amorphous InGaZnO4 of low density (5.53 g/cm³), In atom (with a share of the trapped electrons; neighbours O at 2.08, 2.26, 2.28, 2.37 and 2.38 Å; nearest metal Ga at 2.72 Å; 1.91 Å from the defect) at an O vacancy (charge 0; the missing O was bonded to 2 In and 2 Ga; nearest metals Ga at 1.8 Å, In at 1.9 Å, Ga at 2.4 Å, In at 2.6 Å and Ga at 3.4 Å)
functional: r²SCAN ΔSCF
remark: not checked against measurements; a learned potential made the glass
ΔBE(In 3d) relative to the In mean in the defect-free film: -0.37 eV

amorphous In3GaZn2O8 with an amorphous Al2O3 overlayer, In atom (bonded to 4 O at 2.01 to 2.18 Å; 2.3 Å from the defect's centre; 1.1 Å into the amorphous In3GaZn2O8 from the interface) at an O vacancy (charge +2; 0.6 Å into the amorphous In3GaZn2O8 from the interface) in a stack
functional: HSE06 ΔSCF
remark: atoms' shifts narrowly missed their lab check; one small model of the interface; includes a wider rearrangement of the stack; atoms move off their sites
ΔEB(In 3d) relative to the same atom in the defect-free system: 0.82 eV

amorphous phase of In-Ga-Zn-O with 1:3:6 cation stoichiometry, In atom (neighbours O at 2.01, 2.03, 2.07 and 2.11 Å; nearest metal Zn at 2.96 Å), pristine structure from quench run 7
functional: HSE06 ΔSCF on r²SCAN geometries
remark: not checked against measurements; a learned potential made the glass
ΔBE(In 3d) relative to the In mean in the defect-free film: 0.36 eV

amorphous HfO2 on amorphous In2O3, In atom (bonded to 5 O at 2.12 to 2.31 Å; 2.9 Å from the defect's centre; 3.5 Å into the amorphous In2O3 from the interface) at an O vacancy with 2 N in place of 2 O beside it (charge +6; 0.7 Å into the amorphous In2O3 from the interface) in a stack
functional: r²SCAN ΔSCF on HSE06 geometries
remark: atoms' shifts narrowly missed their lab check; one small model of the interface; includes a wider rearrangement of the stack; an unsure alignment; atoms move off their sites; the defect has rebonded away from its first site
In 3d BE shift (reference: mean peak position inside the amorphous In2O3, defect absent): 1.19 eV

amorphous In-Ga-O with In:Ga = 1:2, In atom (neighbours O at 2.01, 2.05, 2.10, 2.20, 2.23 and 2.59 Å; nearest metal In at 3.07 Å), pristine structure from quench run 3
functional: r²SCAN ΔSCF
remark: not checked against measurements; a learned potential made the glass
ΔBE(In 3d) relative to the In mean in the defect-free film: 0.06 eV

amorphous In-Ga-Zn oxide (In:Ga:Zn = 2:3:1), In atom (with a share of the trapped electrons; neighbours O at 2.17, 2.17, 2.18 and 2.34 Å; nearest metal In at 2.80 Å; 4.26 Å from the defect) at an O vacancy holding one H (charge -1; as H on metal; the missing O was bonded to 3 In and 1 Ga; nearest metals Ga at 2.0 Å, In at 2.3 Å, In at 2.3 Å, In at 2.4 Å and Ga at 2.8 Å)
functional: LAK ΔSCF on r²SCAN geometries
remark: not checked against measurements; a learned potential made the glass; it may ionize in a larger cell; metals trap two of the electrons, and in HSE06 such forms are almost never as stable as charge +1; includes a lasting rearrangement of the glass; without the cell's charged background, about 0.2 eV higher per unit of positive charge
ΔBE(In 3d) relative to the In mean in the defect-free film: -0.66 eV

amorphous InGa3Zn2O8 with an amorphous HfO2 overlayer, In atom (bonded to 6 O at 2.09 to 2.38 Å; 2.3 Å from the defect's centre; 2.8 Å into the amorphous InGa3Zn2O8 from the interface) at interstitial H (charge +1; 0.9 Å into the amorphous InGa3Zn2O8 from the interface) in a stack
functional: r²SCAN ΔSCF on HSE06 geometries
remark: atoms' shifts narrowly missed their lab check; one small model of the interface
In 3d BE shift (reference: mean peak position inside the amorphous InGa3Zn2O8, defect absent): 0.63 eV

amorphous phase of In-Ga-Zn-O with 4:2:3 cation stoichiometry, In atom (with a share of the trapped electrons; neighbours O at 2.15, 2.17, 2.18, 2.22 and 2.38 Å; nearest metal In at 3.16 Å; 1.99 Å from the defect) at an O vacancy holding one H (charge -1; as H on metal; the missing O was bonded to 3 In and 1 Zn; nearest metals In at 2.0 Å, In at 2.0 Å, Zn at 2.3 Å, In at 2.7 Å and Zn at 3.2 Å)
functional: LAK ΔSCF on r²SCAN geometries
remark: not checked against measurements; a learned potential made the glass; it may ionize in a larger cell; metals trap two of the electrons, and in HSE06 such forms are almost never as stable as charge +1; without the cell's charged background, about 0.2 eV higher per unit of positive charge
ΔBE(In 3d) relative to the In mean in the defect-free film: -0.94 eV

amorphous In-Zn-O with In:Zn = 1:2, In atom (neighbours O at 2.08, 2.10, 2.12, 2.14 and 2.35 Å; nearest metal Zn at 3.00 Å; 2.36 Å from the defect) at an O vacancy (charge +2; the missing O was bonded to 2 In and 2 Zn; nearest metals In at 2.4 Å, Zn at 2.5 Å, Zn at 2.7 Å, In at 2.8 Å and Zn at 2.9 Å)
functional: HSE06 ΔSCF on r²SCAN geometries
remark: not checked against measurements; a learned potential made the glass; includes a lasting rearrangement of the glass; without the cell's charged background, about 0.2 eV higher per unit of positive charge
ΔBE(In 3d) relative to the In mean in the defect-free film: 0.50 eV

amorphous In-Ga-O with In:Ga = 3:1, nearest metal to an H on metal at interstitial H (charge -1)
functional: r²SCAN ΔSCF
remark: not checked against measurements; a learned potential made the glass; without the cell's charged background, about 0.2 eV higher per unit of positive charge; some sites may ionize in a larger cell; some sites aren't minima in HSE06; some sites include a lasting rearrangement of the glass; most sites probably have a lower form
mean In 3d core-level binding-energy shift over 26 In sites (relative to the In mean in the defect-free film): -0.21 eV
lower end of the range of In 3d binding-energy shifts ΔEb at 26 In sites (zero at the In mean of the film without defects): -0.63 eV
ΔBE(In 3d) relative to the In mean in the defect-free film (max of 26 In sites): 0.22 eV
relative In 3d binding energy (In mean in the defect-free film set to zero), mean across the 10 sites with 4 O + 1 H coordination: -0.01 eV
relative In 3d binding energy (In mean in the defect-free film set to zero), mean across the 14 sites with 5 O + 1 H coordination: -0.36 eV

amorphous phase of In-Ga-Zn-O with 4:1:1 cation stoichiometry, In atom (with a share of the trapped electrons; neighbours O at 2.05, 2.09, 2.41 and 2.50 Å; nearest metal In at 2.86 Å; 4.44 Å from the defect) at interstitial H (charge -1; as a hydroxyl; nearest metals Zn at 2.4 Å, In at 2.6 Å, In at 2.7 Å, In at 3.0 Å and In at 3.3 Å)
functional: HSE06 ΔSCF on r²SCAN geometries
remark: not checked against measurements; a learned potential made the glass; metals trap two of the electrons, and in HSE06 such forms are almost never as stable as charge +1; includes a lasting rearrangement of the glass; without the cell's charged background, about 0.2 eV higher per unit of positive charge
ΔBE(In 3d) relative to the In mean in the defect-free film: -0.55 eV

amorphous phase of In-Ga-Zn-O with 5:1:6 cation stoichiometry, In atom (with a share of the trapped electrons; neighbours O at 2.08, 2.11 and 2.18 Å; nearest metal In at 2.96 Å; 1.5 Å from the defect) at an O vacancy (charge 0; the missing O was bonded to 3 In; nearest metals In at 1.5 Å, In at 2.2 Å, In at 2.6 Å, In at 3.5 Å and Zn at 3.5 Å)
functional: r²SCAN ΔSCF
remark: not checked against measurements; a learned potential made the glass; includes a lasting rearrangement of the glass
ΔBE(In 3d) relative to the In mean in the defect-free film: -0.21 eV